Computed values

amorphous SiO2 with 4.1 OH per nm², reaction O-H* + Si(NCO)4 → O-Si(NCO)3* + HNCO, 1.45 nm² cell
functional: ωB97M-V//r²SCAN+rVV10
remark: r2SCAN+rVV10 missed its lab check on barriers; one patch of a glass that a learned potential made; the slab has a lower form
transition-state energy referenced to the reactants at infinite separation: 0.37 eV